DFT results

Q: What does r²SCAN give for the (001) surface of Mg4Rh3Au (space group I4/mmm)?
A: The surface energy is 1.59 J/m2.

Task: estimate the r²SCAN result for the ZnAl2Se2S2 (001) surface (space group Imma, #74).
Answer: surface energy 0.55 J/m2

Q: What does r2SCAN+rVV10 give for the Cd5OS4 (101) surface (space group P2_1, #4)?
A: The surface energy is 0.60 J/m2.

Task: estimate the r2SCAN+rVV10 result for the antimony(III) fluoride (120) surface (space group Ama2, #40).
Answer: surface energy 0.37 J/m2